First-principles data

Compound & Space group & Case & Method & Remark & Result \\
\hline
wurtzite-type GaN with beryllium substituted on 8.33% and silicon on 8.33% of the cation sites & - & fully relaxed, single Ga40Be4Si4N48 SQS, single domain & HSE06 & not checked against measurements & elastic constant C11 377 GPa; elastic constant C12 132 GPa; elastic constant C13 96 GPa; elastic constant C33 399 GPa; elastic constant C44 104 GPa \\
Al3Ru2 & I4/mmm & N at a vacancy trap on the Al sublattice, most stable of the nonequivalent Al vacancy sites, N with 1 Al and 4 Ru neighbors & r²SCAN & - & vibrational energy ħω of N in the fixed host (lowest of three modes) 54 meV; vibrational energy ħω of N in the fixed host (middle of three modes) 61 meV; vibrational energy ħω of N in the fixed host (highest of three modes) 61 meV \\
initially bare InP(110), after adsorbing 1.4 F per nm² & - & 1.47 nm² cell & HSE06//r²SCAN+rVV10 & r2SCAN+rVV10 missed its lab check on level shifts & shift of the vacuum level from the unmodified surface (against the potential deep in the slab) 0.42 eV \\
transition state for Cl penetration into the Al-terminated RuAl(100) surface & - & chlorine coverage 1.4 nm⁻², connecting the most favorable sites on the surface and at most 2.15 Å beneath it & rev-vdW-DF2 & the saddle leads to a state with a displaced host atom & largest displacement of a host atom 2.63 Å; strain energy of the host lattice 5.73 eV \\
bare TiN(100) & - & bis(cyclopentadienyl)dihydridomolybdenum adsorbed on a full inhibitor layer of acetic acid (bound by AcOH → C2H3O2* + ½ H2; 5.6 per nm²), less one molecule per cell,, 1.78 nm² cell & rev-vdW-DF2//r²SCAN+rVV10 & not checked against measurements & molecular adsorption energy (negative if bound) -1.00 eV \\
amorphous InGaZnO4 & - & reaction Ga-O + HF → Ga-F + H-O of one molecule with one Ga-O bond, at one 1.91 Å bond picked for a low transition state, with the attacked Ga bonded to 5 O, and the leaving O to 2 Ga and 1 In at angles of 104° and 105° to the bond & rev-vdW-DF2 on r²SCAN+rVV10 geometries & the same calculation in r2SCAN+rVV10 missed its lab check on reaction energies; a learned potential made the glass; other bonds change too; the search is unsure in glasses with a metal; the molecule falls apart with no barrier & reaction energy (from the free gas and the empty glass, negative if favourable) -0.92 eV \\
gas-phase dissociation Si(tBu)Cl3 → SiCl3 + tBu & - & - & r²SCAN-D4//ωB97X-D3(BJ) & not checked against measurements & bond dissociation energy at 0 K 3.23 eV \\
wurtzite Al0.75Sc0.25N with Gd on 8.33% of the cation sites & - & stress-free, one quasi-random Al32Sc12Gd4N48 cell & r²SCAN+rVV10 & - & density 3.965 g/cm³; effective polar phonon frequency (perpendicular to c) 588 cm-1; effective polar phonon frequency (along c) 475 cm-1 \\